At the N12 level, a sheet of CdPSe2S shows an ionization potential of 5.58 eV.
According to N12, Rb2AsOF5(100) (I4mm) (5.9 Å thin film) has an ionization potential of 6.08 eV.
According to HSE06, the (100) face of AgZnPO4 (silver zinc phosphate) (I-4) (10.2 Å thin film) has an ionization potential of 8.01 eV.
At the LDA level, BaKSb(110) (F-43m) (14.4 Å thin film) shows an ionization potential of 3.23 eV.
At the HISS+SOC level, cubic BiRb3(110) (12.6 Å thin film) shows an ionization potential of 2.35 eV.
According to rVV10, a sheet of NbInO3 (R-3) (1 layer thick) has an ionization potential of 5.70 eV.
At the WC level, NbRhO4(110) (I41md) (11.9 Å thin film) shows an ionization potential of 6.44 eV.
According to PBEsol, Sn2BaO3(110) (C2/c) (10.0 Å thin film) has an ionization potential of 4.51 eV.
At the LDA level, V2TiBaO8(110) (C2/m) (14.1 Å thin film) shows an ionization potential of 5.27 eV.
At the r²SCAN+rVV10 level, the (100) face of LaVO4 (lanthanum vanadate) (P4/nbm) (8.6 Å thin film) shows an ionization potential of 7.26 eV.
According to PBEsol, half-Heusler BiNiSc(110) (4.4 Å thin film) has an ionization potential of 3.87 eV.
At the r²SCAN level, Ag2BaSiSe2Te2(100) (C2) (14.7 Å thin film) (remark: doubtful: the cells may differ in a second way, such as a distortion that only some of them made, so their differences needn't come from the stated change) shows an ionization potential of 5.06 eV.
According to HISS, Cd2Mg2KAs3(11-20) (R-3m) (11.0 Å thin film) has an ionization potential of 4.89 eV.
According to r²SCAN, a sheet of TlCaI3 has an ionization potential of 6.24 eV.
According to N12, SnPb2SSe2(100) (Imm2) (8.4 Å thin film) has an ionization potential of 4.15 eV.
According to r²SCAN, SnGeSeTe(010) (R3m) (4.2 Å thin film) has an ionization potential of 4.84 eV.
According to r²SCAN, CuAgO2(010) (P21/c) (6.5 Å thin film) has an ionization potential of 5.29 eV.
At the HISS level, a (110) film of ScRbO2 (approximately 10 Å thick, indexed in the unit cell of the ordered structure) shows an ionization potential of 5.72 eV.
According to PBEsol, Zn2HgSSe2(010) (Cm) (4.0 Å thin film) has an ionization potential of 5.71 eV.
According to r²SCAN+D3(BJ)-ATM, InSnAuSe3(010) (Cmcm) (13.9 Å thin film) has an ionization potential of 5.09 eV.
At the r²SCAN level, a sheet of AlGaSeS (P-3m1) (2 ML) shows an ionization potential of 6.46 eV.
At the PBEsol level, Hg2CdSeTe2(010) (Cmc21) (11.7 Å thin film) shows an ionization potential of 5.10 eV.
According to PBE0@PBE, a sheet of Ga2TeSe (P3m1) (3 ML) (remark: doubtful) has an ionization potential of 5.15 eV.
At the PBEsol level, a (11-20) film of Zn3MgTe4 (thickness ≈ 11 Å) shows an ionization potential of 5.39 eV.
According to r²SCAN+rVV10, the (001) surface of Ca4PbTe5 (I4/mmm) (15.8 Å film) has an ionization potential of 4.45 eV.
At the HSE06 level, AlHg2AgSe4(100) (I-42m) (12.0 Å thin film) shows an ionization potential of 6.56 eV.
According to r²SCAN, Sn2GeSi(110) (I-42d) (8.6 Å film with H-terminated surfaces) has an ionization potential of 4.66 eV.
According to HISS, a sheet of SnTiS3Se (remark: doubtful) has an ionization potential of 7.00 eV.
At the r²SCAN+rVV10 level, a sheet of BSe (boron monoselenide) (R-3m) (2 ML) shows an ionization potential of 5.47 eV.
At the HSE12s level, the (100) surface of Bi3InSe6 (Cmc21) (11.5 Å film) shows an ionization potential of 5.65 eV.
At the optB88-vdW level, LaLi2NaP2(11-20) (P-3m1) (10.7 Å thin film) shows an ionization potential of 3.75 eV.
According to HSE06, SnCdS2(11-20) (P63mc) (4.0 Å thin film) has an ionization potential of 5.66 eV.